Calculations on bis(ethylcyclopentadienyl)ruthenium adsorbed on a full inhibitor layer of imidazole (bound by imidazole → C3H3N2* + ½ H2; 4.4 per nm²) on clean Ru(0001) surface (1.57 nm² cell) with transition-state theory on optB88-vdW//r²SCAN+rVV10 (remark: not checked against measurements; with estimated vibrations) yield a log10 of the rate constant for non-dissociative desorption in s⁻¹ at 150 °C of 8.2, a log10 of the rate constant for non-dissociative desorption in s⁻¹ at 250 °C of 10.1 and a log10 of the rate constant for non-dissociative desorption in s⁻¹ at 350 °C of 11.4.

With transition-state theory on optB88-vdW//r²SCAN+rVV10, we obtain for MoCl5 adsorbed on a full inhibitor layer of (dimethylamino)trimethylsilane (bound by SiMe3(NMe2) + H* → SiC3H9* + C2H7N; 2.5 per nm²) on α-cristobalite SiO2(101) with 4.9 single silanols per nm² (1.63 nm² cell) (remark: not checked against measurements; with estimated vibrations) a log10 of the rate constant for non-dissociative desorption in s⁻¹ at 250 °C of 11.9 and a log10 of the rate constant for non-dissociative desorption in s⁻¹ at 400 °C of 13.0.

Calculations on tetrakis(dimethylamido)hafnium adsorbed on a full inhibitor layer of (3-aminopropyl)triethoxysilane (bound by APTES → SiC7H18NO2* + C2H5O*; 1.3 per nm²) on clean W(110) surface (1.48 nm² cell) with transition-state theory on optB88-vdW//r²SCAN+rVV10 (remark: not checked against measurements; its electronic state is in doubt; the reference layer relaxed to a lower form; with estimated vibrations) yield a log10 of the rate constant for non-dissociative desorption in s⁻¹ at 150 °C of 9.6, a log10 of the rate constant for non-dissociative desorption in s⁻¹ at 250 °C of 11.4 and a log10 of the rate constant for non-dissociative desorption in s⁻¹ at 350 °C of 12.6.

Calculations on Mo(CO)6 adsorbed on a full inhibitor layer of pyridine (bound by pyridine → C5H4N* + ½ H2; 4.5 per nm²) on bare TiN(100) slab (1.78 nm² cell) with transition-state theory on optB88-vdW//r²SCAN+rVV10 (remark: not checked against measurements; its electronic state is in doubt; with estimated vibrations) yield a log10 of the rate constant for non-dissociative desorption in s⁻¹ at 150 °C of 10.7, a log10 of the rate constant for non-dissociative desorption in s⁻¹ at 250 °C of 11.8 and a log10 of the rate constant for non-dissociative desorption in s⁻¹ at 350 °C of 12.5.

With transition-state theory on ωB97M-V//r²SCAN+rVV10, we obtain for trichloro(cyclopentadienyl)hafnium adsorbed on a full inhibitor layer of acetylacetone (enol) (bound by Hacac + OH* → C5H7O2* + H2O; 3.3 per nm²) on a-HfO₂ with a surface OH coverage of 6.7 per nm² (1.19 nm² cell) (remark: not checked against measurements; one patch of a glass that a learned potential made; with estimated vibrations) a log10 of the rate constant for non-dissociative desorption in s⁻¹ at 150 °C of 10.9 and a log10 of the rate constant for non-dissociative desorption in s⁻¹ at 250 °C of 12.3.

Calculations on HfCl4 adsorbed on a full inhibitor layer of CF3C2H4SH (bound by CF3C2H4SH → C3H4SF3* + ½ H2; 6.1 per nm²), less one molecule per cell, on clean Cu(111) surface (1.48 nm² cell) with transition-state theory on optB88-vdW//r²SCAN+rVV10 (remark: not checked against measurements; the reference layer relaxed to a lower form; with estimated vibrations) yield a log10 of the rate constant for non-dissociative desorption in s⁻¹ at 150 °C of 11.1, a log10 of the rate constant for non-dissociative desorption in s⁻¹ at 250 °C of 12.1 and a log10 of the rate constant for non-dissociative desorption in s⁻¹ at 350 °C of 12.8.